Calculated properties

| compound | space group | case | theory | remark | result |
|---|---|---|---|---|---|
| W4Ag | I4/m, no. 87 | - | EAM (force field) | - | elastic constant C44 133.2 GPa; Poisson's ratio ν_H in the Hill approximation 0.295; longitudinal wave velocity of the polycrystalline aggregate 4.946 km s⁻¹; transverse sound velocity v_t of the polycrystalline aggregate 2.666 km s⁻¹; Debye temperature Θ_D from the average sound velocity 347.9 K |
| Mn4SiC2As | P-6m2, no. 187 | - | LDA | not the ground state; doubtful | elastic constant C44 70.28 GPa; MAE per atom (> 0 for easy axis) 0.005 meV per atom; magnetocrystalline anisotropy energy per unit volume (positive values favor an easy axis) 0.080 MJ/m³; orbital part of the moment on the most strongly magnetic element -0.001 μB; Poisson's ratio ν_H in the Hill approximation 0.342; longitudinal wave velocity of the polycrystalline aggregate 6.506 km s⁻¹ |
| ordered Ga0.5Al0.5Te | P-6m2, no. 187 | - | PET-OMAD-S+D3(BJ) (machine-learned potential) | - | elastic constant C44 10.64 GPa; Poisson's ratio ν_H in the Hill approximation 0.284 |
| SnGe2SiS8 | P-4, no. 81 | - | MACE-MPA-0 (machine-learned potential) | - | elastic constant C44 21.18 GPa; Poisson's ratio ν_H in the Hill approximation 0.233; longitudinal wave velocity of the polycrystalline aggregate 3.710 km s⁻¹; transverse sound velocity v_t of the polycrystalline aggregate 2.189 km s⁻¹; Debye temperature Θ_D from the average sound velocity 244.6 K |
| Fe2Pt7 | P-62m, no. 189 | - | EAM (force field) | - | elastic constant C44 21.98 GPa; Poisson's ratio ν_H in the Hill approximation 0.418; longitudinal wave velocity of the polycrystalline aggregate 3.741 km s⁻¹; transverse sound velocity v_t of the polycrystalline aggregate 1.401 km s⁻¹; Debye temperature Θ_D from the average sound velocity 196.4 K |
| Ni7Pt2 | P-31m, no. 162 | - | MACE-MPA-0 (machine-learned potential) | - | elastic constant C44 79.75 GPa; Poisson's ratio ν_H in the Hill approximation 0.322; longitudinal wave velocity of the polycrystalline aggregate 5.218 km s⁻¹; transverse sound velocity v_t of the polycrystalline aggregate 2.673 km s⁻¹; Debye temperature Θ_D from the average sound velocity 387.1 K |
| In2Ga2PSb3 | R-3m, no. 166 | - | SevenNet-0 (machine-learned potential) | - | elastic constant C44 23.62 GPa; Poisson's ratio ν_H in the Hill approximation 0.354; longitudinal wave velocity of the polycrystalline aggregate 3.224 km s⁻¹; transverse sound velocity v_t of the polycrystalline aggregate 1.532 km s⁻¹; Debye temperature Θ_D from the average sound velocity 176.4 K |
| Pd3Ir | P63/mmc, no. 194 | - | PET-OMat-S (machine-learned potential) | - | elastic constant C44 38.02 GPa; Poisson's ratio ν_H in the Hill approximation 0.368; longitudinal wave velocity of the polycrystalline aggregate 4.466 km s⁻¹; transverse sound velocity v_t of the polycrystalline aggregate 2.043 km s⁻¹; Debye temperature Θ_D from the average sound velocity 277.5 K |
| Sr2CoPd3Al4 | P-4m2 | - | PET-OMat-S (machine-learned potential) | - | elastic constant C44 33.18 GPa; Poisson's ratio ν_H in the Hill approximation 0.347; longitudinal wave velocity of the polycrystalline aggregate 4.404 km s⁻¹; transverse sound velocity v_t of the polycrystalline aggregate 2.132 km s⁻¹; Debye temperature Θ_D from the average sound velocity 263.6 K |
| V2Mn3CoPb2 | R3m, no. 160 | - | r²SCAN | - | elastic constant C44 78.35 GPa; Poisson's ratio ν_H in the Hill approximation 0.318; longitudinal wave velocity of the polycrystalline aggregate 5.264 km s⁻¹; transverse sound velocity v_t of the polycrystalline aggregate 2.720 km s⁻¹; Debye temperature Θ_D from the average sound velocity 377.9 K |
| MgPd6Al | P4/mmm | - | PET-OMAD-S (machine-learned potential) | - | elastic constant C44 79.42 GPa; Poisson's ratio ν_H in the Hill approximation 0.377; longitudinal wave velocity of the polycrystalline aggregate 4.604 km s⁻¹; transverse sound velocity v_t of the polycrystalline aggregate 2.045 km s⁻¹; Debye temperature Θ_D from the average sound velocity 281.3 K |
| TiV5W2 | I4/mmm | - | MACE-MPA-0 (machine-learned potential) | - | elastic constant C44 29.40 GPa; Poisson's ratio ν_H in the Hill approximation 0.395; longitudinal wave velocity of the polycrystalline aggregate 5.243 km s⁻¹; transverse sound velocity v_t of the polycrystalline aggregate 2.189 km s⁻¹; Debye temperature Θ_D from the average sound velocity 302.8 K |
| La2Rh4FeP3 | P-4m2, no. 115 | - | PET-OMat-S (machine-learned potential) | - | elastic constant C44 75.78 GPa; Poisson's ratio ν_H in the Hill approximation 0.312; longitudinal wave velocity of the polycrystalline aggregate 5.333 km s⁻¹; transverse sound velocity v_t of the polycrystalline aggregate 2.788 km s⁻¹; Debye temperature Θ_D from the average sound velocity 360.4 K |
| SiNi3Ge2 | P3m1 | - | PET-OMat-S (machine-learned potential) | - | elastic constant C44 21.52 GPa; Poisson's ratio ν_H in the Hill approximation 0.425; longitudinal wave velocity of the polycrystalline aggregate 4.392 km s⁻¹; transverse sound velocity v_t of the polycrystalline aggregate 1.589 km s⁻¹; Debye temperature Θ_D from the average sound velocity 225.0 K |
| Sr3Sc2O7 | I4/mmm | - | MACE-MPA-0 (machine-learned potential) | - | elastic constant C44 27.53 GPa; Poisson's ratio ν_H in the Hill approximation 0.327; longitudinal wave velocity of the polycrystalline aggregate 6.132 km s⁻¹; transverse sound velocity v_t of the polycrystalline aggregate 3.107 km s⁻¹; Debye temperature Θ_D from the average sound velocity 422.0 K |
| TlGa2 | I4/mmm | - | r²SCAN | - | elastic constant C44 0.00 GPa |
| YSc2As3 | I4/mmm, no. 139 | with the lattice vectors of YSc2Sb3 | PET-OMAD-S (machine-learned potential) | - | elastic constant C44 35.98 GPa; Poisson's ratio ν_H in the Hill approximation 0.156; longitudinal wave velocity of the polycrystalline aggregate 4.279 km s⁻¹; transverse sound velocity v_t of the polycrystalline aggregate 2.732 km s⁻¹; Debye temperature Θ_D from the average sound velocity 302.0 K |
| FeNi4Zn2Sn | P4/mmm, no. 123 | - | GGA-PBEsol | not the ground state | elastic constant C44 100.4 GPa; Poisson's ratio ν_H in the Hill approximation 0.400; longitudinal wave velocity of the polycrystalline aggregate 4.892 km s⁻¹; transverse sound velocity v_t of the polycrystalline aggregate 2.001 km s⁻¹; Debye temperature Θ_D from the average sound velocity 292.2 K |
| ScSiO | R-3m | - | GGA-PBEsol | - | elastic constant C44 86.62 GPa; median optical transition energy 3.389 eV; Poisson's ratio ν_H in the Hill approximation 0.256; longitudinal wave velocity of the polycrystalline aggregate 8.000 km s⁻¹; transverse sound velocity v_t of the polycrystalline aggregate 4.579 km s⁻¹; Debye temperature Θ_D from the average sound velocity 622.6 K |
| Fe3Al5 | P4/mmm, no. 123 | - | r²SCAN | - | elastic constant C44 157.6 GPa; Poisson's ratio ν_H in the Hill approximation 0.212; longitudinal wave velocity of the polycrystalline aggregate 7.998 km s⁻¹; transverse sound velocity v_t of the polycrystalline aggregate 4.836 km s⁻¹; Debye temperature Θ_D from the average sound velocity 691.2 K |
| GdCoGe3 | I4mm, no. 107 | - | PET-OMat-S (machine-learned potential) | - | elastic constant C44 34.08 GPa; Poisson's ratio ν_H in the Hill approximation 0.318; longitudinal wave velocity of the polycrystalline aggregate 4.328 km s⁻¹; transverse sound velocity v_t of the polycrystalline aggregate 2.237 km s⁻¹; Debye temperature Θ_D from the average sound velocity 283.9 K |
| LaPb2BiO6 | R-3, no. 148 | - | PET-OMat-S (machine-learned potential) | - | elastic constant C44 42.36 GPa; Poisson's ratio ν_H in the Hill approximation 0.293; longitudinal wave velocity of the polycrystalline aggregate 3.755 km s⁻¹; transverse sound velocity v_t of the polycrystalline aggregate 2.030 km s⁻¹; Debye temperature Θ_D from the average sound velocity 261.4 K |
| Sc2RuCu | Fm-3m | - | HISS | - | elastic constant C44 56.62 GPa; Poisson's ratio ν_H in the Hill approximation 0.317; longitudinal wave velocity of the polycrystalline aggregate 5.543 km s⁻¹; transverse sound velocity v_t of the polycrystalline aggregate 2.871 km s⁻¹; Debye temperature Θ_D from the average sound velocity 375.1 K |
| TiNbBi | P4/nmm, no. 129 | - | PET-OMat-S (machine-learned potential) | - | elastic constant C44 64.54 GPa; Poisson's ratio ν_H in the Hill approximation 0.277; longitudinal wave velocity of the polycrystalline aggregate 4.502 km s⁻¹; transverse sound velocity v_t of the polycrystalline aggregate 2.502 km s⁻¹; Debye temperature Θ_D from the average sound velocity 305.1 K |